{"compound": "clean Ge(001)-2×1 at an in-plane strain of −3.0%", "system": "neutral N atom on Ge's site, 1.20 nm² surface cell", "method": "rev-vdW-DF2//r²SCAN+rVV10", "remark": "r2SCAN+rVV10 missed its lab check; includes a rearrangement of the surface; may include the trapping of the dopant's carrier", "segregation energy from the ninth atomic layer to the second atomic layer (negative if favourable) [eV]": -1.28, "segregation energy from the ninth atomic layer to the third atomic layer (under a dimer row) (negative if favourable) [eV]": -1.02}